DFT results

When YLuAl2O6 in P-3m1 (+2% uniaxial strain along [1-100]) is calculated with DFT (PBEsol), the me* is 0.38 m₀.
We ran PBEsol+D3(BJ) on Ga2AlP3 in Cm, monoclinic (+2% biaxial strain in the (010) plane, other dimensions held) and found that its me* is 0.28 m₀.
When CaBiSe2Br in C2/m, monoclinic (+1.5% biaxial strain in the (001) plane) is calculated with DFT (r2SCAN), the me* is 0.32 m₀.
When Cs2LiYI6 in Fm-3m, cubic (-1% uniaxial strain along [110]) is calculated with hybrid DFT (HSE06), the me* is 0.91 m₀.